crystal	system	method	remark	stable charge with the Fermi level at the VBM of Si0.75Ge0.25 [e]	stable charge with the Fermi level at the CBM of Si0.75Ge0.25 [e]
Si vacancy near the interface of pseudomorphic Si₀.₇₅Ge₀.₂₅ on Si(001)	4.8 Å into the Si from interface 1, at a site bonded to 4 Si	TASK	one site in one model; shallow levels aren't counted	0.00	-2
Si vacancy with added 3 H near the interface of HfO2/SiO2 on Si0.75Ge0.25(001) strained to Si	depth 3.1 Å in Si₀.₇₅Ge₀.₂₅ from interface 1, upper Si₀.₇₅Ge₀.₂₅(001)/SiO₂ interface	HSE06	one site in one model; shallow levels aren't counted	1	-1
interstitial H near the interface of SiO2 on Si0.75Ge0.25(001) strained to Si	0.9 Å into the Si0.75Ge0.25 from interface 2, bonded to 2 Si at charge +1, bonded to 1 Si at charge -1	r2SCAN	one site in one model; shallow levels aren't counted	1	-1